Computed values

- gas-phase ion-pair formation e⁻ + Nb(NtBu)F3 → Nb(NtBu)F2⁺ + F⁻ + e⁻: PBE0-D3(BJ)//ωB97X-D3(BJ) (remark: not checked against measurements) E$_{th}$ (thermochemical, 0 K) 10.45 eV
- dipolar dissociation (DD) channel e⁻ + PH$_3$ → H⁻ + [PH$_2$]⁺ + e⁻ (gas phase): r2SCAN-D4//ωB97X-D3(BJ) (remark: not checked against measurements) E$_{th}$ (thermochemical, 0 K) 12.83 eV
- O⁺ fragment ion production via e⁻ + HfOCl$_2$ → HfCl$_2$ + O⁺ + 2e⁻ in the gas phase: r2SCAN-D4//ωB97X-D3(BJ) (remark: not checked against measurements) E$_{th}$ (thermochemical, 0 K) 21.14 eV
- the gas-phase dissociative ionization e⁻ + Mn(MeCp)(CO)3 → Mn(CO)3⁺ + MeCp + 2 e⁻: B2GP-PLYP-D3(BJ)//ωB97X-D3(BJ) (remark: this method's mean absolute error is over its lab check's limit; the double hybrid and the other functionals disagree) E$_{th}$ (thermochemical, 0 K) 12.90 eV
- gas-phase dissociative electron attachment e⁻ + Ru(EtCp)(CO)2 → Ru(CO)2 + EtCp⁻: B2GP-PLYP-D3(BJ)//ωB97X-D3(BJ) (remark: not checked against measurements) E$_{th}$ (thermochemical, 0 K) 2.49 eV
- Br-loss channel forming ZnBr⁻ in DEA to gaseous ZnBr$_2$: ωB97M-V//ωB97X-D3(BJ) (remark: not checked against measurements) E$_{th}$ (thermochemical, 0 K) 1.54 eV
- reaction SeO(OH)(g) + e⁻ → SeO⁺(g) + OH(g) + 2e⁻: B2GP-PLYP-D3(BJ)//ωB97X-D3(BJ) (remark: not checked against measurements) E$_{th}$ (thermochemical, 0 K) 12.37 eV
- F⁺ fragment ion production via e⁻ + SiOFBr → SiOBr + F⁺ + 2e⁻ in the gas phase: B2GP-PLYP-D3(BJ)//ωB97X-D3(BJ) (remark: not checked against measurements) E$_{th}$ (thermochemical, 0 K) 23.36 eV
- gas-phase dissociative ionization e⁻ + Au(PMe3) → Au⁺ + PMe3 + 2 e⁻: r2SCAN-D4//ωB97X-D3(BJ) (remark: not checked against measurements) E$_{th}$ (thermochemical, 0 K) 11.33 eV
- gas-phase dissociative ionization e⁻ + C2F5CH=CH2 → CH2CHCF2⁺ + CF3 + 2 e⁻, parent molecule: 3,3,4,4,4-pentafluoro-1-butene: ωB97M-V//ωB97X-D3(BJ) E$_{th}$ (thermochemical, 0 K) 11.25 eV
- reaction RuI$_2$(CO)(g) + e⁻ → RuI(CO)(g) + I⁻(g): PBE0-D3(BJ)//ωB97X-D3(BJ) (remark: not checked against measurements; a ground state's spin is unsure) E$_{th}$ (thermochemical, 0 K) -0.45 eV
- gas-phase dissociative ionization e⁻ + Sn(vinyl)3 → Sn(vinyl)2 + C2H3⁺ + 2 e⁻: PBE0-D3(BJ)//ωB97X-D3(BJ) (remark: not checked against measurements) E$_{th}$ (thermochemical, 0 K) 10.55 eV
- the gas-phase ion-pair formation e⁻ + MoCl4(PMe3) → MoCl3(PMe3)⁺ + Cl⁻ + e⁻: ωB97M-V//ωB97X-D3(BJ) (remark: not checked against measurements) E$_{th}$ (thermochemical, 0 K) 6.37 eV
- gas-phase dissociative electron attachment e⁻ + MoO2Cl(OiPr) → MoO2(OiPr) + Cl⁻: B2GP-PLYP-D3(BJ)//ωB97X-D3(BJ) (remark: not checked against measurements) E$_{th}$ (thermochemical, 0 K) 0.95 eV
- gas-phase dissociative ionization e⁻ + GaMe(nBu) → Ga(nBu)⁺ + CH3 + 2 e⁻: r2SCAN-D4//ωB97X-D3(BJ) (remark: not checked against measurements) E$_{th}$ (thermochemical, 0 K) 8.52 eV
- gas-phase dissociative electron attachment e⁻ + GeH(OMe) → Ge(OMe) + H⁻: r2SCAN-D4//ωB97X-D3(BJ) (remark: not checked against measurements) E$_{th}$ (thermochemical, 0 K) 2.16 eV